Computed values

Q: What does DFT-HSE06 give for BaFeS2O8 (P-3) (remark: doubtful)?
A: The calculated widest DOS gap near the Fermi level E_F is 3.917 eV.

Task: estimate the DFT-r2SCAN result for the (11-20) surface plane of Li2BaSrSb2 (P-3m1) (9.7 Å film).
Answer: calculated band gap E_g 1.38 eV

Q: What does DFT-r2SCAN give for CaLa3Pt8 (Cm)?
A: The DOS near E_F (about ±0.4 eV) is 0.510 states/eV per atom.

Q: What does DFT-HSE06 give for the point defect C(Si) in wadsleyite (dimagnesium silicate) (Imma) (1 in 8)?
A: The energy of substitution is 6.28 eV.

Q: What does DFT (LDA) give for Zr4AsSeS4 (Cm) (remark: doubtful: it includes the strain energy of another functional's geometry)?
A: The ΔE_f is -1.61 eV/atom.

Task: estimate the r2SCAN+rVV10 result for the point defect V(Se)[0] (site 1 of 4) in Sn3Ge5Se5Te3 (Cm) (32-atom cell).
Answer: calculated widest DOS gap near the Fermi level E_F 0.495 eV and calculated electronic gap between occupied and empty levels 0.495 eV

Task: estimate the DFT-PBEsol result for the point defect V(Ge)[0] (4-fold site) in Ca2CuZn4Ge3 (P-4m2) (30-atom cell).
Answer: DOS near E_F (about ±0.4 eV) 0.338 states/eV per atom

Q: What does PET-OMat-S (machine-learned potential) give for Zr3CoGe2 (Pnma)?
A: The ΔE_f is -0.71 eV/atom.

Task: estimate the DFT-r2SCAN result for the (100) surface plane of Pt5Ge2 (C2/c) (10.7 Å film).
Answer: DOS near E_F (about ±0.2 eV) 0.439 states/eV per atom

Q: What does DFT-PBEsol give for the point defect V(Rh)[0] in HfRh2Zn (P4/mmm) (32-atom cell)?
A: The DOS near E_F (about ±0.4 eV) is 0.319 states/eV per atom.

Q: What does BEEF-vdW give for the point defect Ge(In) in RhCu2In (P4/mmm) (1 in 8)?
A: The DOS near E_F (about ±0.4 eV) is 0.283 states/eV per atom.

Q: What does HSEsol give for the (010) surface plane of Na2AgCl3 (Immm) (11.1 Å film)?
A: The electron affinity is 2.46 eV.

Task: estimate the DFT-r2SCAN result for Zn2SnGeW2O12 (P-3).
Answer: CBM effective mass 1.31 m₀

Q: What does HISS give for Y2Mo2O7 (I41/amd)?
A: The largest atomic spin magnetic moment is 1.325 μB.

Task: estimate the DFT-HSE06 result for the (110) surface of Ti3CuZn2 (P4/mmm) (7.8 Å film).
Answer: calculated band gap E_g 0.00 eV

Task: estimate the PBEsol+DMFT result for F substituting for C (9-fold site) in TiCrC (P-62m) (1 in 9).
Answer: largest screened d-shell local moment in the paramagnetic phase 0.599 μB and largest instantaneous d-shell moment m_inst 2.026 μB